Simulation summary

Compound; Space group; System; Method; Remark; Typical Mo–Mo NN distance [Å]; Typical nearest-neighbor distance from Mo to Si [Å]; Typical Si–Si NN distance [Å]
MoSi2; I4/mmm; randomly placed Mo atoms on Si sites, 5.8 per 100 lattice sites, or 9% of the Si sites, begun with parallel moments; PBEsol; relaxed without spin; 2.75; 2.57; 2.60